Calculated properties

- monoclinic Hf₂CuGa₂ (C2/m, #12): r2SCAN colour CIELAB (L*) 74, colour CIELAB (a*) 1, colour CIELAB (b*) 7, colour CIELAB (C*) 7
- tetragonal Ru₄AlSi₃ (I4/mmm, #139): r2SCAN calculated band gap 0.00 eV
- Au5Zn4Sn (P4/mmm): r2SCAN interband ε2 (3 eV) 7.2, interband ε2 (5 eV) 3.8
- monoclinic CoPd₂Te₆ (C2/m, #12): r2SCAN+rVV10 resistivity times mean free path along worst axis 33.1 ×10⁻¹⁶ Ω m²
- orthorhombic Y₆Ru₂Cu (Immm, #71): r2SCAN reflectance (450 nm) 55 %, reflectance (550 nm) 56 %, reflectance (633 nm) 55 %, reflectance (650 nm) 55 %
- hexagonal Y₆NiIn₂ (P6̄2m, #189): r2SCAN mean Bader charge (Y) 1.22 e, mean Bader charge (Ni) -2.85 e, mean Bader charge (In) -2.24 e
- monoclinic Rb₃As₂ (C2/c, #15): r2SCAN+rVV10 field gradient Vzz (As) 17.3 ×10²¹ V/m², field gradient's asymmetry (As) 0.87, quadrupole coupling size (As) 130 MHz, highest NQR line (As) 72.7 MHz
- orthorhombic SrZnF₄ (Cmc2₁, #36): r2SCAN formation energy -3.40 eV/atom
- tetragonal Mg₄CuZn (I422, #97): r2SCAN states at the Fermi level per eV per atom of its element (Cu 3d) 0.053, states at the Fermi level per eV per atom of its element (Zn 3d) 0.006
- orthorhombic CaCu₂ZnGa (Imm2, #44): r2SCAN colour CIELAB (L*) 89, colour CIELAB (a*) -4, colour CIELAB (b*) 8, colour CIELAB (C*) 9
- tetragonal Ba₂FeO₄ (I4/mmm, #139): r2SCAN+U plasma frequency 2.13 eV, rms Fermi velocity 5.56 ×10⁵ m/s, resistivity times mean free path 61.6 ×10⁻¹⁶ Ω m², lowest plasma frequency 0.32 eV, highest plasma frequency 2.60 eV, resistivity times mean free path along best axis 41.5 ×10⁻¹⁶ Ω m²
- monoclinic Sc₂VO₅ (C2, #5): r2SCAN+U mean Bader basin volume (Sc) 8.5 Å³, mean Bader basin volume (V) 7.3 Å³, mean Bader basin volume (O) 12.8 Å³
- monoclinic CrGe₂Br₆ (C2/m, #12): r2SCAN+U+rVV10 magnetisation 0.18 T
- Ca2AuAl7 (P4mm): r2SCAN volume 20.4 Å³/atom
- rhombohedral CsCePo₂ (R3̄m, #166): r2SCAN+rVV10 electrons per atom (filled shells, Cs 5p) 6.0, band centre from the valence band top (filled shells, Cs 5p) -9.14 eV, electrons per atom (filled shells, Ce 5d) 1.7, band centre from the valence band top (filled shells, Ce 5d) -2.17 eV, electrons per atom (filled shells, Ce 4f) 1.2, band centre from the valence band top (filled shells, Ce 4f) -0.12 eV
- hexagonal Ce₃ZnAlS₇ (P6₃, #173): r2SCAN bulk over shear modulus 1.97, longitudinal sound speed 4.61 km/s, transverse sound speed 2.54 km/s, mean sound speed 2.83 km/s, Debye temperature 297 K, minimum lattice thermal conductivity 0.67 W/(m K)